Computed values

Crystal; Symmetry; Method; E_form [eV atom⁻¹]
rhombohedral Cr3Ge2V3; R32, no. 155; r2SCAN; -0.2